{"compound": "otherwise clean AlAs(001)-c(4×4)β", "system": "reaction C2H5* → H* + C2H4(g) (β-hydride elimination; the group's β H atom goes to the As atom that bore the alkyl) at the two atoms of one dimer (As-C2H5 and bare As), dimer in the middle position of its block, in-plane cell area 1.28 nm²", "method": "r2SCAN+rVV10", "remark": "other bonds change too; the surface rearranged as it relaxed", "TS distance between the H and As atoms that become bonded [Å]": 1.75, "d(C–H) at the TS (bond cleaved) [Å]": 1.45, "transition-state interatomic distance of the As–C bond broken in the reaction, smaller of two values [Å]": 3.19, "TS bond length of the longer of the two As–C bonds that are cleaved [Å]": 3.89, "lower bound on the imaginary frequency of the transition state [cm⁻¹]": 1156}